## low-density non-crystalline InGaZnO₄ (mass density 4.75 g/cm³), O atom (bonded to 1 In, 1 Ga and 1 Zn at 1.84 to 2.04 Å), melt-quench model no. 4, without defects
DFT (r2SCAN) results
remark: such values missed their lab check; a learned potential made the glass
nuclear quadrupole coupling constant C_Q of ¹⁷O: 4.93 MHz
η_Q: 0.45

## H₂O₂ + SiH₂(OH)(AsH₂) → H₂O + SiH₂(OH)(OAsH₂) (in water), undissociated species, c = 1 mol/L, pure H2O as implicit solvent only
DLPNO-CCSD(T)/CBS//B3LYP-D4 plus ωB97M-V/SMD solvation results
remark: checked against only a few measurements
ΔG_rxn at 25 °C: -392.7 kJ mol⁻¹

## germanium incorporated at one Al lattice site 1.1 Å beneath the Al₃Ti(110) surface (Al-terminated)
rev-vdW-DF2 results
remark: this method missed its lab check on pure metals
Ge_Al defect formation energy with chemical potentials from solid Ge and solid Al: -0.25 eV
segregation energy relative to the equivalent site 4.0 Å below the surface (negative if this site is favored): -0.03 eV

## α-BeO, zinc atom occupying a beryllium lattice site, zero net charge
hybrid DFT (HSE06) results
Zn–O interatomic distance (3 closest O neighbours): 1.87 angstrom
Zn–O bond-stretching stiffness for each of the 3 O atoms closest to Zn: 13.0 eV/Å²
4th shortest Zn–O interatomic distance: 1.87 angstrom
bond-stretching force constant k between Zn and its 4th closest O atom: 12.0 eV/Å²

## monoclinic P21/c ZrO₂ with 18.8% cation-site Y doping and 4.69% of O sites vacant for charge compensation, fully relaxed, single Zr₂₆Y₆O₆₁ SQS
HSE06 on r²SCAN+rVV10 geometries results
remark: not checked against measurements
calculated E_g (counting any defect levels): 5.1 eV

## Si₄O₅N₂ with an amorphous structure, reaction Si-O + NH3 → Si-NH2 + H-O of one molecule with one Si-O bond, arithmetic mean across 3 typical bonds
PBE0-D3(BJ) on r²SCAN+rVV10 geometries results
remark: the same calculation in r2SCAN+rVV10 missed its lab check on reaction energies; a learned potential made the glass; at some sites the attacked bond doesn't fully break
reaction energy relative to the gas-phase molecule and the pristine glass (negative = exothermic): 1.49 eV

## β-Si3N4(0001) with 6.0 NH2 and 6.0 NH per nm², surface N atom (bonded to H and Si, and to Ta of the adsorbate; donating an H bond to N; 0.1 Å above the adsorbate-free surface's top heavy atom) beside intact adsorbed TaCl5, coverage 0.67 per nm²
r²SCAN+rVV10 results
remark: a bond of the surface opens
N–H bond length: 1.03 angstrom
N–Si bond length: 1.74 angstrom
length of the N-Ta bond to the adsorbed species: 2.01 angstrom
H···acceptor distance of the hydrogen bond donated to N: 1.97 angstrom

## amorphous In-Ga-Zn oxide (In:Ga:Zn = 2:1:3), O atom (bonded to 2 In, 1 Ga and 1 Zn; 3.73 Å from the defect) at interstitial H (charge -1; as a hydroxyl; nearest metals Zn at 2.5 Å, Zn at 2.6 Å, In at 2.7 Å, In at 2.9 Å and Zn at 2.9 Å)
DFT (r2SCAN) results
remark: not checked against measurements; a learned potential made the glass; it may ionize in a larger cell; metals trap two of the electrons, and in HSE06 such forms are almost never as stable as charge +1; without the cell's charged background, about 0.2 eV higher per unit of positive charge; with the core hole its sign may differ
O 1s BE shift (initial state only) vs. mean O BE of the defect-free film: 0.25 eV
change in the atom's initial-state O 1s binding energy on introducing the defect: -0.23 eV

## alpha-quartz SiO₂, germanium atom occupying a silicon lattice site, charge -1, spin 1/2, about C1 symmetry, nucleus: Si with 4 O at 1.58 to 1.63 Å, 3.22 Å from the atom with the most spin
DD-PBE0 on HSE06 geometries results
remark: a lower, rearranged state exists
site spin magnetisation (Voronoi-cell integration): 0.004 electrons

## t-phase ZrO₂ (P42/nmc) doped with 6.25% Al (cation-site basis) and 3.12% F (anion-site basis), fully relaxed, single Zr₃₀Al₂O₆₂F₂ SQS
DFT (LDA) results
remark: not checked against measurements
one third of the trace of the optical dielectric tensor: 5.37

## wurtzite AlN co-doped with Zn (16.7% of cation sites) and Ti (16.7% of cation sites), (0001) film, +3% biaxial strain, one Al₃₂Zn₈Ti₈N₄₈ SQS
DFT (LDA) results
remark: the same calculation in r2SCAN+rVV10 missed its lab check
kt²: 26.1 %

## the reaction Al(CH3)* → Al* + CH3* on Al/Ni-terminated NiAl(110)
harmonic transition-state theory on optB88-vdW//rev-vdW-DF2 results
remark: the same calculation in rev-vdW-DF2 missed its lab check on barriers
log10(k_f/s⁻¹) at 200 °C: -3.3
log10(k_f/s⁻¹) at 300 °C: -0.6
log10(k_f/s⁻¹) at 400 °C: 1.3
base-10 logarithm of the per-site reverse rate constant in s⁻¹ at 300 °C and unit coverages: 12.0

## amorphous oxide with a metal composition of In:Ga:Zn = 1:3:2, O atom (bonded to 2 Ga and 1 Zn; 2.60 Å from the defect) at an O vacancy holding two H (charge 0; as two H on metals; the missing O was bonded to 1 In, 1 Ga and 2 Zn; nearest metals Zn at 1.7 Å, Ga at 1.9 Å, Zn at 2.3 Å, In at 2.4 Å and Zn at 3.5 Å)
DFT (r2SCAN) results
remark: such values missed their lab check; a learned potential made the glass
nuclear quadrupole coupling constant C_Q of ¹⁷O: 4.95 MHz
η_Q: 0.59

## the gas-phase abstraction SiF4 + SiH3 → SiF3 + SiH3F
CCSD(T)//ωB97X-D3(BJ) results
enthalpy of reaction at 298 K: 61.8 kJ mol⁻¹

## O interstitial in amorphous In-Ga-O (In:Ga = 2:1), charge 0, as a peroxide ion, with O bonded to Ga at 2.14 Å, In at 2.24 Å, In at 2.44 Å, and O bonded to Ga at 2.05 Å, In at 2.23 Å, In at 2.40 Å, In at 2.63 Å
DFT (r2SCAN) results
remark: a learned potential made the glass
O–O bond distance: 1.501 angstrom
maximum harmonic wavenumber ν̃_max of the defect atoms, host held fixed: 871 1/cm
mean atoms-in-molecules (AIM) charge of that oxygen: -0.74 e

## hydroxylated bixbyite Y2O3(111), with 3.1 bridging OH per nm², Cl atom (in Cl3Hf; bonded to Hf; accepting an H bond from O) of the adsorbed product of the step O-H* + HfCl4 → O-HfCl3* + HCl, coverage 0.52 per nm²
PBEsol ΔSCF on r²SCAN+rVV10 geometries results
remark: not checked against measurements; the product may have lower forms
Cl 2p3/2 core-electron binding energy shift (ΔCEBE) relative to Cl bound to Hf in an isolated HfCl₄ molecule: -3.11 eV